Computed values

| Crystal | Symmetry | System | Functional | Remark | Result |
|---|---|---|---|---|---|
| Au-Al compound Au5Al | - | (10-10) thin film, ~13 Å thick ({11-20} of the parent hexagonal lattice) | PBEsol | - | electronic DOS in a window of about ±0.2 eV centered on the Fermi energy 0.336 states/eV per atom |
| TiPSe | - | (001) film, about 12 Å thick (on the ordered crystal's own axes), with S for the outermost Se | HSE06 | - | electronic DOS in a window of about ±0.2 eV centered on the Fermi energy 0.298 states/eV per atom |
| cubic lead niobium fluoride (PbNbF6) | #225 | - | optPBE-vdW | doubtful: a missing or small moment may come from starting with too little spin, or none | electronic DOS in a window of about ±0.2 eV centered on the Fermi energy 1.862 states/eV per atom |
| Cu3Au-type MnNi3 (311) surface | - | t_film = 6.3 Å | HSE06 | - | electronic DOS in a window of about ±0.2 eV centered on the Fermi energy 0.233 states/eV per atom; near-E_F spin polarization -28.91 %; largest local magnetic moment (spin contribution) 4.197 Bohr magnetons |
| Bi2InSbTe6 | - | (010) thin film, ~10 Å thick, indexed on the ordered crystal's axes | LDA | - | electronic DOS in a window of about ±0.2 eV centered on the Fermi energy 0.591 states/eV per atom |
| hexagonal Ti-Pd-In compound TiPd2In (11-20) surface | #194 | t_film = 8.7 Å | HSE06 | - | electronic DOS in a window of about ±0.2 eV centered on the Fermi energy 0.495 states/eV per atom |
| orthorhombic V-Mo compound V3Mo (110) surface | #63 | t_film = 4.9 Å | r2SCAN+D3(BJ)-ATM | - | electronic DOS in a window of about ±0.2 eV centered on the Fermi energy 1.017 states/eV per atom |
| trigonal strontium lanthanum telluride (Sr2LaTe3) | #164 | - | r2SCAN+SOC | - | electronic DOS in a window of about ±0.2 eV centered on the Fermi energy 0.355 states/eV per atom |
| tetragonal Ta-Au compound Ta3Au | #123 | - | r2SCAN+rVV10 | - | electronic DOS in a window of about ±0.2 eV centered on the Fermi energy 0.864 states/eV per atom; mean carrier speed at the Fermi energy 3.770 10⁵ m/s |
| tetragonal yttrium osmium silicide (YOs2Si2) | #139 | (100) slab, t_film = 6.2 Å | LDA | - | electronic DOS in a window of about ±0.2 eV centered on the Fermi energy 0.787 states/eV per atom |
| orthorhombic gallium aluminum arsenide (GaAlAs2) | #44 | (100) slab, t_film = 7.4 Å | LDA | doubtful | electronic DOS in a window of about ±0.2 eV centered on the Fermi energy 0.344 states/eV per atom |
| tetragonal Mg-La-Pt compound Mg2LaPt2 | #139 | - | HSE06 | - | electronic DOS in a window of about ±0.2 eV centered on the Fermi energy 0.372 states/eV per atom |
| trigonal Ir-Co-Al compound Ir2CoAl (11-20) surface | #156 | t_film = 8.1 Å | PBEsol | - | electronic DOS in a window of about ±0.2 eV centered on the Fermi energy 1.164 states/eV per atom; near-E_F spin polarization -18.56 %; largest local magnetic moment (spin contribution) 1.426 Bohr magnetons |
| tetragonal Mg-Ag-Cu compound Mg3AgCu2 (110) surface | #123 | t_film = 6.6 Å | HSE06 | doubtful | electronic DOS in a window of about ±0.2 eV centered on the Fermi energy 0.417 states/eV per atom |
| tetragonal strontium gold phosphide (SrAuP) | #119 | (100) slab, t_film = 6.4 Å | TASK | - | electronic DOS in a window of about ±0.2 eV centered on the Fermi energy 0.412 states/eV per atom |
| TaZn3 | P63/mmc | (10-11) surface, 9.4 Å film | PBEsol | - | electronic DOS in a window of about ±0.2 eV centered on the Fermi energy 0.619 states/eV per atom |
| rhombohedral Ti2CAs (11-20) surface | #166 | t_film = 6.3 Å | PBEsol | - | electronic DOS in a window of about ±0.2 eV centered on the Fermi energy 0.512 states/eV per atom |
| tetragonal Zr-Al compound Zr2Al3 | #83 | - | HSE06 | - | electronic DOS in a window of about ±0.2 eV centered on the Fermi energy 0.424 states/eV per atom |
| tetragonal Ba-Ga compound Ba5Ga | #123 | - | r2SCAN | - | electronic DOS in a window of about ±0.2 eV centered on the Fermi energy 1.411 states/eV per atom |
| tetragonal Ag-In compound Ag3In (100) surface | #139 | t_film = 8.3 Å | LDA | doubtful | electronic DOS in a window of about ±0.2 eV centered on the Fermi energy 0.314 states/eV per atom |
| orthorhombic Mg-Ni-In compound MgNiIn (100) surface | #62 | t_film = 17.0 Å | HSE06 | - | electronic DOS in a window of about ±0.2 eV centered on the Fermi energy 0.430 states/eV per atom |
| orthorhombic UB2C (001) surface | #51 | t_film = 8.1 Å | r2SCAN+D4 | - | electronic DOS in a window of about ±0.2 eV centered on the Fermi energy 0.943 states/eV per atom |
| tetragonal Pt-Cu-Al compound PtCu2Al (100) surface | #119 | t_film = 7.5 Å | r2SCAN | - | electronic DOS in a window of about ±0.2 eV centered on the Fermi energy 0.358 states/eV per atom |
| tetragonal Ba-Ca compound Ba8Ca (001) surface | #139 | t_film = 9.4 Å | r2SCAN | - | electronic DOS in a window of about ±0.2 eV centered on the Fermi energy 1.530 states/eV per atom |
| tetragonal Fe-Co-Ni compound Fe5Co4Ni (101) surface | #83 | t_film = 10.3 Å | HSEsol | - | electronic DOS in a window of about ±0.2 eV centered on the Fermi energy 0.214 states/eV per atom; near-E_F spin polarization 12.15 %; largest local magnetic moment (spin contribution) 3.386 Bohr magnetons |
| monoclinic Au-Sn-Bi compound Au4Sn2Bi3 (100) surface | #12 | t_film = 11.8 Å | optB88-vdW | doubtful | electronic DOS in a window of about ±0.2 eV centered on the Fermi energy 0.353 states/eV per atom |
| AgCu4Zn5 | P4/mmm | (110) surface, 8.1 Å film | HSE06 | doubtful | electronic DOS in a window of about ±0.2 eV centered on the Fermi energy 0.226 states/eV per atom |
| monoclinic InAlPSb | #11 | - | r2SCAN | - | electronic DOS in a window of about ±0.2 eV centered on the Fermi energy 0.290 states/eV per atom |
| hexagonal scandium platinum copper germanide (Sc3Pt3CuGe2) | #189 | (10-10) slab, t_film = 22.7 Å | WC | - | electronic DOS in a window of about ±0.2 eV centered on the Fermi energy 0.585 states/eV per atom |
| tetragonal BaIr2BAs (100) surface | #107 | t_film = 9.9 Å | PBEsol | - | electronic DOS in a window of about ±0.2 eV centered on the Fermi energy 0.419 states/eV per atom |
| monoclinic V-W compound V2W5 | #12 | - | HSE06 | - | electronic DOS in a window of about ±0.2 eV centered on the Fermi energy 0.357 states/eV per atom |
| tetragonal Ti-Au compound Ti2Au3 (100) surface | #129 | t_film = 6.7 Å | r2SCAN | - | electronic DOS in a window of about ±0.2 eV centered on the Fermi energy 0.641 states/eV per atom; near-E_F spin polarization 17.53 %; largest local magnetic moment (spin contribution) 1.254 Bohr magnetons |